{"formula": "dicesium neptunyl tetrachloride", "sg": "C2/m", "xc": "r²SCAN+rVV10", "distance to the next valence band of its spin [eV]": 0.80, "distance to the valence top of the other spin [eV]": 0.71}